Computed values

Crystal & Space group & Case & Theory & Result \\
\hline
WN & Pm$\bar{3}$m, No. 221 & In replacing N (In$_{\mathrm{N}}$) & DFT-r2SCAN & Bader charge on In 0.93 e; In site moment, m(In) 0 μ_B; Ω$_{rel}$ 13.0 Å³; minimum In-N distance 2.20 Å; minimum In-W distance 2.75 Å \\
Ta2N & P-31m & In on N's site, the lowest of the inequivalent sites & DFT-r2SCAN & Bader charge on In -1.06 e; In site moment, m(In) 0 μ_B; Ω$_{rel}$ 24.7 Å³; minimum In-Ta distance 2.53 Å; minimum In-N distance 3.16 Å \\
V$_2$N & P$\bar{3}$1m, No. 162 & migration of the In interstitial & DFT-r2SCAN & Bader atomic charge of indium in the transition-state configuration -0.01 e; m_In at the TS 0 μ_B; relaxation volume at the saddle point 19.3 Å³; shortest In-V interatomic distance at the saddle point 2.34 Å; shortest In-N interatomic distance at the saddle point 2.37 Å \\